When TiPd7 (space group I4/mmm) is calculated with vdW-DF2, the density of states within about 0.2 eV of the Fermi energy is 0.954 states/eV per atom.
When hexagonal TiN (titanium nitride) (space group P63/mmc) (NiAs-type starting geometry) is calculated with HSE, the density of states within about 0.2 eV of the Fermi energy is 0.247 states/eV per atom and the mean Fermi speed is 5.098 10⁵ m/s.
When tetragonal Sn2Mg2Sr (space group I4/mmm) (ε = +2.4% along [110], all other strain components zero) is calculated with GGA-PBEsol, the density of states within about 0.2 eV of the Fermi energy is 0.375 states/eV per atom, the energy difference ΔE with respect to the unstrained lattice is 2.844 meV/atom and the longitudinal stress in uniaxial tension (+) or compression (−) is 1.351 GPa.
When Bi2PS (space group R-3m) (on the lattice of Bi2AsS) is calculated with HSE, the density of states within about 0.2 eV of the Fermi energy is 0.404 states/eV per atom and the mean Fermi speed is 8.929 10⁵ m/s.
We ran r2SCAN+rVV10 on orthorhombic ordered LaZn0.5Cd0.5 (space group Pmm2) (lattice parameters set to La2ZnIn values) and found that its density of states within about 0.2 eV of the Fermi energy is 0.971 states/eV per atom and its mean Fermi speed is 2.942 10⁵ m/s.
We ran GGA-PBEsol on trigonal Cu2SrBaP2 (space group P-3m1) and found that its density of states within about 0.2 eV of the Fermi energy is 0.216 states/eV per atom, its VRH shear modulus G is 44.21 GPa, its polycrystalline Young's modulus (Hill) is 109.8 GPa, its stiffness matrix element C11 is 142.8 GPa, its stiffness matrix element C12 is 34.92 GPa and its stiffness matrix element C13 is 45.66 GPa.
We ran HSE on tetragonal Al5CoLa (space group P4/mmm) and found that its density of states within about 0.2 eV of the Fermi energy is 0.219 states/eV per atom.
When cubic InZnAgLa (space group F-43m) is calculated with mTASK, the density of states within about 0.2 eV of the Fermi energy is 0.333 states/eV per atom and the mean Fermi speed is 9.396 10⁵ m/s.
When rhombohedral PbGeSi3 (space group R3m) is calculated with AM05, the density of states within about 0.2 eV of the Fermi energy is 0.136 states/eV per atom.
We ran r2SCAN+rVV10 on tetragonal Ni2HfSi2 (space group I4/mmm) and found that its density of states within about 0.2 eV of the Fermi energy is 0.497 states/eV per atom.
We ran GGA-PBEsol on Pd4Ni (space group Immm) (on the lattice of Rh4Ni) and found that its density of states within about 0.2 eV of the Fermi energy is 1.641 states/eV per atom, its degree of spin polarisation around E_F is -45.82 % and its maximum local spin moment is 0.886 μ_B.
When rhombohedral Sn2SrSb2 (space group R-3m) (lattice parameters set to SrAl2Sb2 values) is calculated with OFR2, the density of states within about 0.2 eV of the Fermi energy is 0.321 states/eV per atom.
We ran HSE on cubic NiInSb (space group F-43m) and found that its density of states within about 0.2 eV of the Fermi energy is 0.280 states/eV per atom and its mean Fermi speed is 8.912 10⁵ m/s.
When trigonal Zn2Au2YSr (space group P-3m1) is calculated with DFT-LDA, the density of states within about 0.2 eV of the Fermi energy is 0.639 states/eV per atom.
We ran r²SCAN on MnPdNi4 (space group F-43m) and found that its density of states within about 0.2 eV of the Fermi energy is 1.012 states/eV per atom and its maximum local spin moment is 4.067 μ_B.
We ran HSE on trigonal Nb2HfC2N (space group P3m1) and found that its density of states within about 0.2 eV of the Fermi energy is 0.263 states/eV per atom.